Computed values

crystal  case  functional  remark  result
non-crystalline InGaZnO4  O atom (of a hydroxyl; neighbours Ga at 1.86 Å (which has 5 O), In at 2.14 Å (5 O); H at 0.982 Å; 0.98 Å from the defect) at interstitial H (charge -1; as a hydroxyl; nearest metals Ga at 2.3 Å, In at 2.8 Å, In at 2.9 Å, In at 3.2 Å and In at 3.3 Å)  LAK on r2SCAN geometries  such values missed their lab check; a learned potential made the glass; it may ionize in a larger cell; metals trap two of the electrons, and in HSE06 such forms are almost never as stable as charge +1  ¹⁷O quadrupolar coupling constant C_Q 6.33 MHz; EFG asymmetry parameter η 0.84
α-cristobalite SiO2(101) with 4.9 Q³ silanols/nm²  C atom (in a molecule with no bond to the surface; bonded to 3 H and N; one of 2 alike) of intact adsorbed HNMe2, coverage 0.61 × 10¹⁴ cm⁻²  r2SCAN on r2SCAN+rVV10 geometries  -  ground-state QTAIM charge of C 0.36 e; net Bader charge of the core-ionized carbon atom, core-hole charge included -0.76 e; Bader electrons gained by the adsorbate upon core-hole creation (overestimates the charge transfer) 0.08; CLS_max − CLS_min for C 1s over like atoms (initial state) 0.23 eV
monoclinic hafnium oxide  Ca incorporated on the Hf sublattice, charge -2, atom: Hf with 7 O at 2.00 to 2.26 Å, 3.3 Å from the defect  HSE06 ΔSCF on r2SCAN geometries  such values missed their lab check, which had only other elements; the frozen core may make Hf's shifts 10 to 20% too large  Hf 4f binding energy shift with respect to the pristine bulk -0.62 eV
pristine Ru(0001) surface  reaction SiH3(NiPr2) → SiH3* + NiPr2* (dissociative adsorption), cell cross-section 1.01 nm² parallel to the surface  rev-vdW-DF2//r2SCAN+rVV10  r2SCAN+rVV10 missed its lab check on barriers; a barrierless path may exist; a higher saddle may lie on the way; a lower path may exist; other bonds change too  activation energy relative to the initial point of the path 0.94 eV; E_TS relative to separated reactants -2.31 eV; activation energy of the reverse reaction 0.32 eV